Crystal & Symmetry & System & Theory & Remark & Result & lab value \\
\hline
magnesium zinc cadmium oxide (Mg4ZnCdO6) & No. 12 & - & SevenNet-0 (machine-learned potential) & - & volume 10 Å³ per atom & - \\
GeHfSiN4 & Pm & - & GGA-PBEsol & - & mean electron effective mass 0.54 electron masses & - \\
gallium aluminum arsenide (Ga2AlAs3) & No. 44 & (010)-oriented surface, 6.0 Å thick film & LDA & doubtful: it includes the strain energy of another functional's geometry & surface energy 0.8 J/m² & - \\
Al2TeSe & No. 160 & - & PBE+D3(BJ) & - & volume 27 Å³ per atom & - \\
tin antimonide (SnSb) & - & (100) thin film, thickness ~9 Å, Pb replacing the outermost Sn atoms & GGA-PBE & - & mean distance to the nearest neighbour 3.060 Å; height between the outermost atoms 6.206 Å; distance from a replaced site to the nearest atom of the rest of the film 3.129 Å & - \\
magnesium cadmium iodide (MgCdI4) & - & 2D sheet & GGA-PBE & - & lattice constant a 4.270 Å; mean distance to the nearest neighbour 2.971 Å; height between the outermost atoms 3.418 Å; mean distance from Cd to its 6 nearest neighbours 3.026 Å; mean distance from Mg to its 6 nearest neighbours 2.963 Å & - \\
yttrium indium nitride (YInN2) & No. 123 & (110)-oriented surface, 4.8 Å thick film & GGA-PBEsol & - & mean distance to the nearest neighbour 2.267 Å; distance between the film's outermost nuclei 2.441 Å; shortest distance between two atoms 2.249 Å & - \\
BiSbSeTe2 & No. 8 & - & GGA-PBEsol & - & volume 31 Å³ per atom & - \\
intermetallic Hf2ZrAl & No. 25 & - & GGA-PBE & - & density of states within about 0.4 eV of the Fermi level 0.940 states/eV per atom & - \\
thorium palladium silicide (ThPd2Si2) & No. 139 & - & r²SCAN & - & lattice constant a 4.217 Å; lattice constant c 10.03 Å & - \\
yttrium tantalum carbide (YTaC2) & No. 166 & substitutional N impurity at the C site (N_C), on 1 of 14 sublattice sites & GGA-PBE & - & substitution energy -2.1 eV & - \\
cobalt tungsten phosphide (CoWP) & No. 62 & - & rev-vdW-DF2 & - & density of states within about 0.4 eV of the Fermi level 0.642 states/eV per atom & - \\
Y2Pt2BiSb & R3m & (11-20) surface, 4.7 Å film & GGA-PBE & doubtful: the gap is so narrow that the bands may be crossed or inverted & theoretical band gap 0.1 eV & - \\
Zr5C2N3 & R-3m & - & BLYP & doubtful: it includes the strain energy of another functional's geometry & formation energy -1.6 eV per atom & - \\
GeSi2N4 & No. 11 & neutral N vacancy (V_N) (site 3 of 4), 28-atom supercell, elemental reference states & RPBE & doubtful: it includes the strain energy of another functional's geometry & formation energy 4.1 eV & - \\
1T-TiTe2 & - & - & vdW-DF-cx & - & density of states within about 0.2 eV of the Fermi level 0.474 states/eV per atom; mean Fermi velocity 4.563 10⁵ m/s & - \\
CoNiGeSi(010) & No. 26 & 11.6 Å thick film & GGA-PBEsol & - & work function 4.4 eV & - \\
tin carbide (SnC) & No. 186 & neutral C vacancy (V_C) (site 1 of 2), 32-site supercell, μ_Sn at the Sn-rich limit & GGA-PBEsol & - & formation energy 1.9 eV & - \\
W2SeTe3 & - & 2D sheet & LDA & doubtful & electron affinity 4.6 eV & - \\
hafnium oxide (HfO2) & No. 137 & substitutional Sc impurity at the Hf site (Sc_Hf), 25% Sc substitution & GGA-PBE & - & theoretical widest gap near the Fermi level 3.774 eV; theoretical gap between filled and empty levels 0.000 eV & undoped HfO2 (phase not stated): band gap 6.0 eV \\
Ge2SSe & No. 11 & 2D sheet, 3 ML & rev-vdW-DF2 & - & cleavage energy 0.5 J/m² & - \\
BiSb3Se2Te4 & Cm & sheet, 2 layers & PBE0@PBE & doubtful & electron affinity 4.1 eV & - \\
MgZnGeO4 & No. 24 & neutral Ge vacancy (V_Ge), 28-atom simulation cell & GGA-PBE & - & mean outward shift of the defect site's first shell of neighbours 0.178 Å; largest shift of a host atom 0.414 Å & - \\
ThCr2Si2-type BaRu2As2 & - & - & GGA-PBE & - & density of states within about 0.2 eV of the Fermi level 0.372 states/eV per atom & - \\
Cs2TiBrI2Cl3 & No. 8 & - & optB88-vdW & - & hole mass (harmonic mean over directions) 0.637 m_e; energy of mixing from Cs2TiBrI5 and Cs2TiBrCl5 in the I4mm structure 19.61 meV/atom & - \\
AlBN2(11-20) & No. 156 & 8.6 Å thick film & r²SCAN & - & ionization potential 5.3 eV & - \\
NbSSe & No. 186 & 2D sheet, 2 ML & MS2 & - & density of states within about 0.2 eV of the Fermi level 0.881 states/eV per atom & - \\
tetragonal CsO2(100) & No. 139 & 4.5 Å thick film & r²SCAN & - & work function 3.7 eV & - \\
Sb6Se4Te5 & No. 1 & neutral Te antisite on the Se site (Te_Se) (site 2 of 4), 30-atom simulation cell & HSE06@PBE & doubtful: the step to a band edge, which was taken from another method's bands, may not hold here & theoretical gap between filled and empty levels 0.106 eV & - \\
alpha-quartz GeO2(0001) & - & 7.6 Å thick film & optB88-vdW & - & electron affinity 5.9 eV & - \\
lead bromide (PbBr2) & No. 186 & 2D sheet, 2 ML & r2SCAN+rVV10 & - & electron affinity 4.1 eV & - \\
intermetallic W3Mo2(010) & No. 69 & 4.5 Å thick film & vdW-DF2 & - & density of states within about 0.2 eV of the Fermi level 0.906 states/eV per atom & - \\